## CdMgSeS [I4_1md]
N12-SX results
V/N: 20 Å3/atom